Calculated properties

CdI2-type zirconium(IV) telluride, substitutional Mo impurity at the Zr site (Mo_{Zr}), 1-in-9 replacement by OFR2 (remark: doubtful: it includes the strain energy of another functional's geometry) -> energy of substitution 3.34 eV
bcc molybdenum, substitutional Pd atom (Pd_{Mo}), 1-in-32 replacement by r2SCAN+SOC (remark: doubtful) -> energy of substitution 0.94 eV
B2 CoFe in Pm3̄m, substitutional W impurity at the Co site (W_{Co}), 1-in-16 replacement by PET-OMat-S (machine-learned potential) -> energy of substitution 0.99 eV
monoclinic barium bismuth oxide in C2/m, substitutional Mn impurity at the Bi site (Mn_{Bi}) (site 1 of 2), 1-in-6 replacement by DFT-PBEsol -> energy of substitution -1.39 eV
SrH4O2Cl2 in C2/c, Br substituting for Cl, 1 in 8 by HSE06+D3(BJ) (remark: doubtful: it includes the strain energy of another functional's geometry) -> energy of substitution 0.36 eV
Cu₃P₂O₈ in R3, substitutional Sb impurity at the P site (Sb_{P}) (site 2 of 2), 1-in-4 replacement by DFT (r2SCAN) (remark: not the ground state) -> energy of substitution 4.09 eV
Ti3Ru in Cmcm, Ni substituting for Ru, 1 in 8 by optB86b-vdW (remark: doubtful: it includes the strain energy of another functional's geometry) -> energy of substitution 0.75 eV
LaB3O6 in C2/c, Se substituting for O (site 1 of 3), 1 in 36 by r2SCAN+D4 (remark: doubtful: the cell isn't fully relaxed) -> energy of substitution 5.89 eV
Mg4La2PdAu in Amm2, Pt substituting for Au, 1 in 4 by OFR2 (remark: doubtful: it includes the strain energy of another functional's geometry) -> energy of substitution -0.82 eV
MgIrP in P21/c, Fe substituting for Ir, 1 in 8 by PET-OMat-S (machine-learned potential) -> energy of substitution 0.66 eV
Cu₂SnTe₃ in Cm, substitutional Se impurity at the Sn site (Se_{Sn}), 1-in-5 replacement by DFT-PBEsol -> energy of substitution 1.14 eV
CdSnZnO3 in P21/m, Li substituting for Zn, 1 in 4 by BLYP+D3 -> energy of substitution -0.56 eV